DFT results

At the r²SCAN+rVV10 level, the (111) surface plane of AsBa2H2PSr2 (space group P2_1) shows a surface energy σ of 0.62 J m-2.

At the the bands' velocities (r²SCAN, with PBEsol's spin-orbit correction) level, CHf2In MAX phase (spin-orbit: if heavy) shows a r2SCAN plasma energy including any spin-orbit correction of 4.11 eV.

According to Boltzmann equation in r²SCAN, Cs3CuSiTe4 (space group P212121) (temperature: 300) has a r²SCAN-calculated mean κ_ph at 300 K of 0.24 W/m-K, a smallest principal value of the lattice thermal conductivity tensor at 300 K from the Boltzmann transport equation with r²SCAN of 0.21 W/m-K, a highest-to-lowest directional ratio of lattice thermal conductivity κ_l at 300 K obtained by solving the BTE with r2SCAN force constants of 1.27, an average frequency-normalised phonon linewidth at 300 K (Boltzmann transport, r2SCAN) of 7.35 % and a fractional contribution of intermode tunnelling to κ_ph at T = 300 K from the phonon Boltzmann equation in r2SCAN of 48.29 %.

At the r2SCAN level, N22Nb3Si8Ti2W5 (space group P3m1) shows a hyperbolic window width ΔE of 0.02 eV, a C* (CIE L*C*h) of 13, a perceptual lightness L* of 49, an a* of 10, a b* of -9 and a minimum principal-axis plasma energy ħω_p,min of 0.00 eV.